Computed values

gaseous BH2(CO)⁺, singlet, cation of: carbonyldihydridoboron | ωB97X-D3(BJ) | zero-point energy 0.757 eV | lowest harmonic wavenumber 313 cm-1 | highest harmonic wavenumber 2855 cm-1
gaseous InH(NMe2)2⁻, doublet, anion of: bis(dimethylamido)hydridoindium | ωB97X-D3(BJ) | zero-point energy 4.514 eV
gaseous La(SiH3)Cl2, name: dichloro(silyl)lanthanum | ωB97X-D3(BJ) | zero-point energy 0.678 eV | lowest harmonic wavenumber 31 cm-1 | highest harmonic wavenumber 2178 cm-1
gaseous SnF(OH)2⁻, singlet, anion of: fluorodihydroxotin | ωB97X-D3(BJ) | zero-point energy 0.737 eV | lowest harmonic wavenumber 122 cm-1 | highest harmonic wavenumber 3865 cm-1
gaseous TiCl2(OtBu)⁻, triplet, anion of: (tert-butoxo)dichlorotitanium | ωB97X-D3(BJ) | zero-point energy 3.464 eV
gaseous Si(SiMe3)Cl2⁻, singlet, anion of: dichloro(trimethylsilyl)silicon | ωB97X-D3(BJ) | zero-point energy 3.118 eV
gaseous CF3CH2CF3⁺, doublet, cation of: 1,1,1,3,3,3-hexafluoropropane | ωB97X-D3(BJ) | zero-point energy 1.508 eV
gaseous SiH2F⁻, singlet, anion of: fluorosilyl radical | ωB97X-D3(BJ) | zero-point energy 0.430 eV
gaseous SnCl3(acac), name: (acetylacetonato)trichlorotin | ωB97X-D3(BJ) | zero-point energy 3.200 eV
gaseous Ge(SH)3⁻, singlet, anion of: tris(sulfanyl)germanium | ωB97X-D3(BJ) | zero-point energy 0.755 eV | lowest harmonic wavenumber 116 cm-1 | highest harmonic wavenumber 2744 cm-1
gaseous SCl2, name: sulfur dichloride | ωB97X-D3(BJ) | zero-point energy 0.082 eV
gaseous InMe2(NMe2)⁺, doublet, cation of: (dimethylamido)dimethylindium | ωB97X-D3(BJ) | zero-point energy 4.148 eV
gaseous CH3CF2CH3⁺, doublet, cation of: 2,2-difluoropropane | ωB97X-D3(BJ) | zero-point energy 2.306 eV
gaseous SiEt(OMe)2, name: ethyldimethoxosilicon | ωB97X-D3(BJ) | zero-point energy 4.126 eV
gaseous TiClI⁺, doublet, cation of: chloroiodotitanium | ωB97X-D3(BJ) | zero-point energy 0.059 eV
gaseous RhOF2⁺, singlet, cation of: difluorooxorhodium | ωB97X-D3(BJ) (remark: a ground state's spin is unsure) | zero-point energy 0.199 eV